Calculated properties

r2SCAN ΔSCF on r2SCAN+rVV10 geometries run on amorphous Al2O3 with 7.2 OH per nm², surface Al atom (bonded to 5 O, and to O of the adsorbate; 2.0 Å below the adsorbate-free surface's top heavy atom) beside intact adsorbed MeOH, coverage 0.90 per nm² (remark: one small patch, and a learned potential made the glass; the surface is metastable, as it has a lower form) finished: Al 2p3/2 binding energy shift relative to the substrate peak = 0.76 eV, Al 2p3/2 BE shift from the substrate line (initial-state part only) = 0.59 eV, final-state contribution to the Al 2p3/2 core-level shift relative to the substrate peak = 0.17 eV